Task: estimate the r²SCAN result for vacancy-assisted diffusion of substitutional N on O sites in germanium(IV) oxide (α-quartz, q = -1) (remark: At the highest saddle the closed shell isn't the lowest electronic state; this method missed its lab check).
Answer: migration barrier in all three dimensions 3.35 eV

Q: What does r²SCAN with HSE06 band edges give for anhydrite II (anhydrous calcium sulfate) (remark: only lower bounds)?
A: The p-type doping limit above the VBM is 0.63 eV and the E_C − E_F at the n-type dopability limit is 2.45 eV.

Task: estimate the r²SCAN result for a random alloy of Ta0.5Nb0.5 (Im-3m).
Answer: formation energy 0.00 eV per atom

Q: What does r²SCAN give for a complex of a substitutional As impurity at the Si site and a substitutional As impurity at the Si site in zinc-blende Si0.5Ge0.5 (No. 216) (ordered alloy) (remark: As_Si–As_Si(+2) can rearrange into a lower defect; As_Si–As_Si can rearrange into a lower defect)?
A: The lowest obtained energy ΔE_min at 5.55 Å defect spacing and charge +2, measured from the closest-pair configuration is -0.07 eV.